Simulation summary

Task: estimate the DFT-r2SCAN result for Bi diffusion via vacancies in nickel monosilicide (NiSi) (space group Pnma, #62) (on Si's site, paired with a vacancy of Si, axes b < a < c, rich limits set by the pure elements or spontaneous vacancies, ignoring other compounds) (remark: this method missed its lab check; diffusion in real samples may be far faster).
Answer: activation energy for diffusion including vacancy formation in the nickel-rich limit 1.46 eV and activation energy for diffusion including vacancy formation in the silicon-rich limit 2.40 eV

Task: estimate the DFT-r2SCAN result for Zr diffusion via vacancies in Ru2Al3 intermetallic (space group I4/mmm, #139) (on Al's site, paired with a vacancy of Al, rich limits set by the pure elements or spontaneous vacancies, ignoring other compounds) (remark: this method missed its lab check; a lower, disordered structure isn't counted; an upper bound; diffusion in real samples may be far faster).
Answer: activation energy for diffusion including vacancy formation in the ruthenium-rich limit 3.47 eV and activation energy for diffusion including vacancy formation in the aluminum-rich limit 4.74 eV

Task: estimate the optB86b-vdW on r2SCAN geometries result for Mo diffusion via vacancies in titanium disilicide (TiSi2) (space group Cmcm, #63) (on Ti's site, paired with a vacancy of Ti, axes a < c < b, rich limits set by the pure elements or spontaneous vacancies, ignoring other compounds) (remark: the same calculation in r2SCAN missed its lab check; diffusion in real samples may be far faster).
Answer: activation energy for diffusion including vacancy formation in the titanium-rich limit 7.73 eV and activation energy for diffusion including vacancy formation in the silicon-rich limit 6.03 eV

Q: What does RPBE on r2SCAN geometries give for Sb migration by the vacancy mechanism in TiAl3 (space group I4/mmm) (on Al's site, paired with a vacancy of Al, rich limits set by the pure elements or spontaneous vacancies, ignoring other compounds) (remark: the same calculation in r2SCAN missed its lab check; an upper bound; diffusion in real samples may be far faster)?
A: The activation energy for diffusion including vacancy formation in the titanium-rich limit is 2.32 eV and the activation energy for diffusion including vacancy formation in the aluminum-rich limit is 2.83 eV.

Q: What does RPBE on r2SCAN geometries give for Ca diffusion via vacancies in rhenium (Re) (space group P63/mmc, #194) (on Re's site, paired with a vacancy of Re) (remark: the same calculation in r2SCAN missed its lab check on differences between solutes; may not be converged with the cell's size)?
A: The E_a for diffusion, equilibrium c_v is 3.85 eV and the diffusion activation energy at constant vacancy concentration is 0.72 eV.

Task: estimate the PBEsol on r2SCAN geometries result for In diffusion via vacancies in zirconium(IV) carbide (ZrC) (space group Fm-3m, #225) (on C's site, paired with a vacancy of C, rich limits set by the pure elements or spontaneous vacancies, ignoring other compounds) (remark: the same calculation in r2SCAN missed its lab check; diffusion in real samples may be far faster).
Answer: activation energy for diffusion including vacancy formation in the zirconium-rich limit 3.28 eV and activation energy for diffusion including vacancy formation in the carbon-rich limit 4.24 eV

Task: estimate the DFT-r2SCAN result for Y migration by the vacancy mechanism in W (space group Im-3m) (on W's site, paired with a vacancy of W) (remark: this method missed its lab check on differences between solutes).
Answer: E_a for diffusion, equilibrium c_v 5.07 eV and diffusion activation energy at constant vacancy concentration 1.46 eV

Q: What does RPBE on r2SCAN geometries give for Co migration by the vacancy mechanism in Ag (space group Fm-3m) (on Ag's site, paired with a vacancy of Ag) (remark: the same calculation in r2SCAN missed its lab check on differences between solutes)?
A: The E_a for diffusion, equilibrium c_v is 1.28 eV and the diffusion activation energy at constant vacancy concentration is 0.64 eV.

Task: estimate the DFT-r2SCAN result for In diffusion via vacancies in trinickel silicide (Ni3Si) (space group Pm-3m, #221) (starting from In on Ni's site and a vacancy of Ni, whose lowest pair has In moved to Si's site, rich limits set by the pure elements or spontaneous vacancies, ignoring other compounds) (remark: this method missed its lab check; an upper bound; diffusion in real samples may be far faster).
Answer: activation energy for diffusion including vacancy formation in the nickel-rich limit 2.33 eV and activation energy for diffusion including vacancy formation in the silicon-rich limit 1.75 eV

Q: What does PBEsol on r2SCAN geometries give for Mn migration by the vacancy mechanism in Ni2Al3 (space group P-3m1) (on Ni's site, paired with a vacancy of Ni, rich limits set by the pure elements or spontaneous vacancies, ignoring other compounds) (remark: the same calculation in r2SCAN missed its lab check; the whole cell distorts, so it may depend on the cell's size; diffusion in real samples may be far faster)?
A: The activation energy for diffusion including vacancy formation in the nickel-rich limit is 4.35 eV and the activation energy for diffusion including vacancy formation in the aluminum-rich limit is 2.80 eV.

Q: What does PBEsol on r2SCAN geometries give for Hf diffusion via vacancies in titanium monosilicide (TiSi) (space group Pnma, #62) (on Ti's site, paired with a vacancy of Ti, axes b < c < a, rich limits set by the pure elements or spontaneous vacancies, ignoring other compounds) (remark: the same calculation in r2SCAN missed its lab check; diffusion in real samples may be far faster)?
A: The activation energy for diffusion including vacancy formation in the titanium-rich limit is 6.94 eV and the activation energy for diffusion including vacancy formation in the silicon-rich limit is 5.23 eV.

Task: estimate the RPBE on r2SCAN geometries result for Ti diffusion via vacancies in divanadium nitride (V2N) (space group P-31m, #162) (on V's site, paired with a vacancy of V, rich limits set by the pure elements or spontaneous vacancies, ignoring other compounds) (remark: the same calculation in r2SCAN missed its lab check; a lower path may be missing; diffusion in real samples may be far faster).
Answer: activation energy for diffusion including vacancy formation in the vanadium-rich limit 4.93 eV and activation energy for diffusion including vacancy formation in the nitrogen-rich limit 3.66 eV